clean (001) face of HfO2 in the monoclinic phase, Cl atom (bonded to Hf, and to Hf of the surface; one of 2 alike) of intact adsorbed HfCl4, adsorbate coverage of 0.95 per nm²
functional: HSE06 ΔSCF on r²SCAN+rVV10 geometries
remark: not checked against measurements; the surface is metastable, as it has a lower form; partly dissociated, with a bond stretched by over 18%; a bond of the surface opens
Cl 2p3/2 XPS chemical shift referenced to the Cl atom bonded to Hf in the free HfCl4 molecule: -1.94 eV